Compound  Space group  Theory  Result
Ta5Ga2Sb  Fmmm, #69  r2SCAN  interband ε2 (3 eV) 17; interband ε2 (5 eV) 11
Rb2BaPt2(CN)8  P4/mmm  r2SCAN  distance to the next valence band 1.10 eV
AgGa2  I4/mcm, #140  r2SCAN  volume 18.0 Å³/atom
Y2TiIr4Si3  P-4m2, #115  r2SCAN  plasma frequency 2.96 eV; rms Fermi velocity 3.62 ×10⁵ m/s; resistivity times mean free path 21.4 ×10⁻¹⁶ Ω m²; lowest plasma frequency 2.03 eV; highest plasma frequency 3.33 eV; resistivity times mean free path along best axis 17.0 ×10⁻¹⁶ Ω m²